Computed values

When monoclinic KRbCd<sub>2</sub>Ir<sub>2</sub>Cl<sub>12</sub> (space group C2, monoclinic) is calculated with r2SCAN, the volume is 29 Å³ per atom.
When C4H10Cl2N10Zn (space group C2/c) (at 16 GPa) is calculated with r²SCAN+rVV10, the longest distance from Zn to its first shell of neighbours is 1.925 Å and the change in volume is -27.68 %.
Experimentally, unstrained MnRh (tetragonal CuAu (L1_0) type, P4/mmm) has an ordered moment of 2.3 μB (for Mn, 77 K, neutron diffraction). We ran WC on L10 MnRh (space group P4/mmm, tetragonal) (constrained to the VRh lattice) and found that its density of states within about 0.2 eV of the Fermi level is 1.405 states/eV per atom, its mean Fermi velocity is 3.947 10⁵ m/s, its spin polarisation near the Fermi level is 13.95 % and its largest spin moment on one atom is 1.937 μB.
We ran rev-vdW-DF2 on orthorhombic BAsH<sub>5</sub>Br (space group Cmc2<sub>1</sub>, orthorhombic) and found that its volume is 15 Å³ per atom.
When triclinic In<sub>7</sub>N<sub>3</sub>Sb<sub>2</sub>As<sub>2</sub> (space group P1, triclinic) (P = 1 GPa) is calculated with PET-MAD-S 1.6 (machine-learned potential), the volume is 23 Å³ per atom.
When AgHgSI (space group Pmma) (+2.4% biaxial strain in the (001) plane, other dimensions held) is calculated with SCAN, the mean in-plane stress, positive in tension is 1.361 GPa.
When TaCo (space group Immm) is calculated with PBEsol, the density of states within about 0.2 eV of the Fermi level is 0.830 states/eV per atom, the shear modulus (Hill average) is 78.21 GPa, the Young's modulus (Hill average) is 212.4 GPa, the energy relative to the Pnma structure is 54.36 meV/atom, the Poisson's ratio (Hill average) is 0.358 and the longitudinal speed of sound in a polycrystal is 4.979 km/s.
We ran r2SCAN on orthorhombic Mg<sub>4</sub>SSe<sub>2</sub>Te (space group C222, orthorhombic) and found that its longest distance from S to its first shell of neighbours is 2.475 Å.
We ran r2SCAN on Cr4FeCoAl6 (space group Amm2) (remark: not the ground state; doubtful) and found that its magnetic moment is 1.0 μB per atom.
We ran PBEsol on tetragonal AgAuZnSiS<sub>4</sub> (space group I-4, tetragonal) ((001) biaxial strain, ε<sub>∥</sub> = +2%, ε<sub>⊥</sub> = 0) and found that its calculated smallest direct gap is 0.629 eV.
When tetragonal lanthanum iron gallium carbide (La<sub>2</sub>FeGaC) (space group P4/mmm, tetragonal) (constrained to the Sc<sub>2</sub>FeGaC lattice) is calculated with PBEsol, the density of states within about 0.2 eV of the Fermi level is 0.780 states/eV per atom and the largest spin moment on one atom is 0.000 μB.
When monoclinic palladium silicide (Pd<sub>5</sub>Si<sub>2</sub>) (space group C2/c, monoclinic) is calculated with MACE-MPA-0 (machine-learned potential), the volume is 15 Å³ per atom.